1. an O vacancy in amorphous InGaZnO4 (cooled at 3 K/ps), 168-atom sample no. 1: r²SCAN + transition-state theory (remark: a learned potential made the glass; not checked against measurements) log10 of the effective defect diffusivity in cm²/s at 100 °C, Fermi level at the conduction band minimum, including trapping at charge 0 -21.0, log10 of the effective defect diffusivity in cm²/s at 200 °C, Fermi level at the conduction band minimum, including trapping at charge 0 -16.6, log10 of the effective defect diffusivity in cm²/s at 300 °C, Fermi level at the conduction band minimum, including trapping at charge 0 -13.7, log10 of the effective defect diffusivity in cm²/s at 400 °C, Fermi level at the conduction band minimum, including trapping at charge 0 -11.8
2. oxygen vacancy in 2:1:2 amorphous In-Ga-Zn oxide (In:Ga:Zn cation ratio), independent structural model 2 with 161 atoms: HSE06 (relaxed in HSE06) + transition-state theory with r²SCAN prefactors (remark: a learned potential made the glass; not checked against measurements) log10 of the effective defect diffusivity in cm²/s at 100 °C, Fermi level at the conduction band minimum, including trapping at charge 0 -19.6, log10 of the effective defect diffusivity in cm²/s at 200 °C, Fermi level at the conduction band minimum, including trapping at charge 0 -15.7, log10 of the effective defect diffusivity in cm²/s at 300 °C, Fermi level at the conduction band minimum, including trapping at charge 0 -13.2, log10 of the effective defect diffusivity in cm²/s at 400 °C, Fermi level at the conduction band minimum, including trapping at charge 0 -11.4
3. oxygen vacancy in 2:1:1 amorphous In-Ga-Zn oxide (In:Ga:Zn cation ratio), independent structural model 1 with 171 atoms: HSE06 (relaxed in HSE06) + transition-state theory with r²SCAN prefactors (remark: a learned potential made the glass; not checked against measurements; corrected for the glass's own relaxation) log10 of the effective defect diffusivity in cm²/s at 100 °C, Fermi level at the conduction band minimum, including trapping at charge 0 -19.9, log10 of the effective defect diffusivity in cm²/s at 200 °C, Fermi level at the conduction band minimum, including trapping at charge 0 -15.8, log10 of the effective defect diffusivity in cm²/s at 300 °C, Fermi level at the conduction band minimum, including trapping at charge 0 -13.1, log10 of the effective defect diffusivity in cm²/s at 400 °C, Fermi level at the conduction band minimum, including trapping at charge 0 -11.3
4. O vacancy in amorphous Ga–Zn–O with a cation ratio Ga:Zn of 5:1, independent structural model 7 with 174 atoms: DD-PBE0 + transition-state theory with r²SCAN prefactors (remark: a learned potential made the glass; not checked against measurements; the highest saddle's energy is only estimated) log10 of the defect diffusivity in cm²/s, charge +2, 100 °C -19.7, log10 of the defect diffusivity in cm²/s, charge +2, 200 °C -16.0, log10 of the defect diffusivity in cm²/s, charge +2, 300 °C -13.6, log10 of the defect diffusivity in cm²/s, charge +2, 400 °C -12.0
5. O vacancy in amorphous Ga–Zn–O with a cation ratio Ga:Zn of 1:1, independent structural model 5 with 162 atoms: r²SCAN + transition-state theory (remark: a learned potential made the glass; not checked against measurements; a lower path may be missing) log10 of the effective defect diffusivity in cm²/s at 100 °C, Fermi level at the conduction band minimum, including trapping at charge 0 -22.5, log10 of the effective defect diffusivity in cm²/s at 200 °C, Fermi level at the conduction band minimum, including trapping at charge 0 -18.1, log10 of the effective defect diffusivity in cm²/s at 300 °C, Fermi level at the conduction band minimum, including trapping at charge 0 -15.2, log10 of the effective defect diffusivity in cm²/s at 400 °C, Fermi level at the conduction band minimum, including trapping at charge 0 -13.2
6. O vacancy in amorphous In–Ga–O with a cation ratio In:Ga of 1:2, independent structural model 7 with 180 atoms: DD-PBE0 + transition-state theory with r²SCAN prefactors (remark: a learned potential made the glass; not checked against measurements) log10 of the defect diffusivity in cm²/s, charge +2, 100 °C -29.0, log10 of the defect diffusivity in cm²/s, charge +2, 200 °C -22.9, log10 of the defect diffusivity in cm²/s, charge +2, 300 °C -19.1, log10 of the defect diffusivity in cm²/s, charge +2, 400 °C -16.4
7. interstitial H in non-crystalline In-Ga oxide of metal ratio In:Ga = 2:1, independent structural model 5 with 180 atoms: HSE06 + transition-state theory with r²SCAN prefactors (remark: a learned potential made the glass; the activation energy is too high, to judge by measurements) log10 of the defect diffusivity in cm²/s, charge +1, 100 °C -17.6, log10 of the defect diffusivity in cm²/s, charge +1, 200 °C -14.2, log10 of the defect diffusivity in cm²/s, charge +1, 300 °C -12.0, log10 of the defect diffusivity in cm²/s, charge +1, 400 °C -10.5
8. O vacancy in amorphous In–Ga–O with a cation ratio In:Ga of 3:1, independent structural model 2 with 180 atoms: HISS + transition-state theory with r²SCAN prefactors (remark: a learned potential made the glass; not checked against measurements; the highest saddle's energy is only estimated) log10 of the defect diffusivity in cm²/s, charge +2, 100 °C -27.8, log10 of the defect diffusivity in cm²/s, charge +2, 200 °C -21.9, log10 of the defect diffusivity in cm²/s, charge +2, 300 °C -18.1, log10 of the defect diffusivity in cm²/s, charge +2, 400 °C -15.4
9. a-In-Ga-Zn-O (In:Ga:Zn = 1:4:1) containing an H_i defect, independent structural model 3 with 174 atoms: HSE06 + transition-state theory with r²SCAN prefactors (remark: a learned potential made the glass; the activation energy is too high, to judge by measurements) log10 of the effective defect diffusivity in cm²/s at 100 °C, Fermi level at the conduction band minimum, including trapping at charge -1 -19.5, log10 of the effective defect diffusivity in cm²/s at 200 °C, Fermi level at the conduction band minimum, including trapping at charge -1 -15.7, log10 of the effective defect diffusivity in cm²/s at 300 °C, Fermi level at the conduction band minimum, including trapping at charge -1 -13.3, log10 of the effective defect diffusivity in cm²/s at 400 °C, Fermi level at the conduction band minimum, including trapping at charge -1 -11.6
10. vacant O site in amorphous In2O3, mean over samples: HSE06 (relaxed in HSE06) + transition-state theory with r²SCAN prefactors (remark: a learned potential made the glass; not checked against measurements) log10 of the effective defect diffusivity in cm²/s at 100 °C, Fermi level at the conduction band minimum, including trapping at charge 0 -16.6, log10 of the effective defect diffusivity in cm²/s at 200 °C, Fermi level at the conduction band minimum, including trapping at charge 0 -13.4, log10 of the effective defect diffusivity in cm²/s at 300 °C, Fermi level at the conduction band minimum, including trapping at charge 0 -11.3, log10 of the effective defect diffusivity in cm²/s at 400 °C, Fermi level at the conduction band minimum, including trapping at charge 0 -9.8
11. interstitial H in non-crystalline In-Ga oxide of metal ratio In:Ga = 1:5, independent structural model 5 with 180 atoms: HSE06 + transition-state theory with r²SCAN prefactors (remark: a learned potential made the glass; the activation energy is too high, to judge by measurements) log10 of the effective defect diffusivity in cm²/s at 100 °C, Fermi level at the conduction band minimum, including trapping at charge -1 -17.5, log10 of the effective defect diffusivity in cm²/s at 200 °C, Fermi level at the conduction band minimum, including trapping at charge -1 -14.1, log10 of the effective defect diffusivity in cm²/s at 300 °C, Fermi level at the conduction band minimum, including trapping at charge -1 -11.9, log10 of the effective defect diffusivity in cm²/s at 400 °C, Fermi level at the conduction band minimum, including trapping at charge -1 -10.4
12. a-In-Ga-Zn-O (In:Ga:Zn = 1:3:2) containing an H_i defect, independent structural model 5 with 168 atoms: DD-PBE0 + transition-state theory with r²SCAN prefactors (remark: a learned potential made the glass; the activation energy is too high, to judge by measurements; the highest saddle's energy is only estimated) log10 of the defect diffusivity in cm²/s, charge +1, 100 °C -20.9, log10 of the defect diffusivity in cm²/s, charge +1, 200 °C -16.7, log10 of the defect diffusivity in cm²/s, charge +1, 300 °C -14.0, log10 of the defect diffusivity in cm²/s, charge +1, 400 °C -12.1